Calculated properties

Calculations on the reaction OH* → H* + O* on Ru/Si-terminated CsCl-type RuSi(110) precovered with 13.4 O per nm² (0.97 nm² cell) with harmonic transition-state theory on r2SCAN+rVV10//rev-vdW-DF2 (remark: the same calculation in rev-vdW-DF2 missed its lab check on clean surfaces' barriers; the surface itself rearranges; the layer rearranges into a lower form than its reference; the layer has a lower arrangement that the search missed; the barrier may be too high, as the path starts above the reactants' lowest state; counts from the reactant's rearranged layer; the top may be too high, as its layer is in a higher form than the reactant's; may include a further rebuilding of the surface) yield a decadic logarithm of the forward rate coefficient in s⁻¹ at 200 °C of -5.9, a decadic logarithm of the forward rate coefficient in s⁻¹ at 300 °C of -2.7 and a decadic logarithm of the forward rate coefficient in s⁻¹ at 400 °C of -0.4.
Calculations on one W atom coadsorbed with 0.25 monolayer of N on Pt(111) with r2SCAN+rVV10 (remark: the program warned about an electronic state; the added element's arrangement is assumed) yield a shortest interatomic distance to N at the top of the lowest hopping barrier of 1.92 Å, a hTS of the easiest hop (zero at the clean surface's outermost atom) of 0.50 Å, a net Bader charge at the saddle point of the lowest-energy hopping path of 1.69 e and an adatom local spin magnetic moment, magnitude, by Hirshfeld analysis at the saddle of the minimum-barrier hop of 0.00 Bohr magnetons.
Calculations on C substituting for O next to Y substituting for Hf (CO–YHf) in monoclinic HfO2 (charge +3, on the O site with 3 Hf at 2.04 to 2.14 Å, atom: C with 2 O at 1.29 to 1.30 Å, 1 Hf at 2.27 Å and 1 Y at 2.70 Å, part of the defect) with DFT (r2SCAN) yield a net Bader charge on C in the ground state of 1.08 e.
With DFT (r2SCAN), we obtain for Au on a lattice site (AuC) in C in Fd-3m (spin magnetic moments of 2 and 3 μB in charge states +1 and 0, respectively) (remark: the spin is unsure; such energies were too low in their lab check) a vertical emission energy for radiative electron capture at charge state +1 of 2.91 eV, a Franck-Condon photoionization energy for electron release from charge 0 of 3.21 eV, a vertical emission energy for recombination of a valence band hole with the defect in charge state 0 of 1.15 eV and an E_abs for hole photoemission to the valence band from q = +1 (vertical) of 1.45 eV.
With harmonic transition-state theory on rev-vdW-DF2, we obtain for ligand loss from adsorbed Rh(cyclo[C(CHCH3)CHCHCHCH])(chd) to give Rh(chd)* and cyclo[C(CHCH3)CHCHCHCH]* on Rh(100) (chd: 1,3-cyclohexadiene) (remark: this method missed its lab check on barriers; a bond is so stretched that an adsorbate may be little more than its pieces; an adsorbate's ring lies on the surface, and has nearly left its metal; the barrier may be far too high, as the path may not begin at the reactant's lowest pose; the path may not begin at the reactant's pose; DFT didn't follow the whole path) a decadic logarithm of the forward rate coefficient in s⁻¹ at 200 °C of 7.7, a decadic logarithm of the forward rate coefficient in s⁻¹ at 300 °C of 8.6 and a decadic logarithm of the forward rate coefficient in s⁻¹ at 400 °C of 9.2.
With r2SCAN+rVV10, we obtain for a neutral S atom on Si's site in clean Si(001)-2×1, with its top layer of P (2.36 nm² cell) (remark: this method missed its lab check; includes a rearrangement of the surface; may include the trapping of the dopant's carrier) an E_seg(9→2), negative = favourable of -0.71 eV and an energy change on moving the atom from the ninth to the third layer, between dimer rows of -0.04 eV.
With ωB97M-V//ωB97X-D3(BJ) (ωB97X-V for some structures), we obtain for the gas-phase abstraction step [Ni(dmap)2] + OH → [Ni(CH3N(CH2)CH2CH(CH3)O)(dmap)] + H2O (dmap: 1-dimethylamino-2-propoxide) an Eckart tunneling correction factor for the highest transition state at 100 °C of 1, an Eckart tunneling correction factor for the highest transition state at 200 °C of 1, an Eckart tunneling correction factor for the highest transition state at 300 °C of 1 and an Eckart tunneling correction factor for the highest transition state at 400 °C of 1.
With binary-encounter-Bethe (BEB) theory on G0W0 levels//ωB97X-D3(BJ), we obtain for gaseous Zr(GeH3)(NMe2)3 (name: tris(dimethylamido)(germyl)zirconium) (remark: not checked against measurements) a peak electron-impact total ionization cross section (TICS) of 36.7 Å² and a peak position of the electron-impact ionization cross section of 68 eV.